* O6PbSr2Ti in C2/m: MACE-MPA-0 (machine-learned potential) atomic volume 13.7 A^3/atom
* ordered GaP0.2As0.6Sb0.2 in R3m: PET-OMAD-S (machine-learned potential) (remark: without LO-TO splitting) ω_max(Γ) 348 cm^-1
* Sn2Te3 in R-3m: rVV10 formation energy -0.20 eV atom⁻¹
* AlGa2NP2 in P3m1, +3% biaxial strain parallel to (0001): r²SCAN (remark: without LO-TO splitting) ω_max(Γ) 695 cm^-1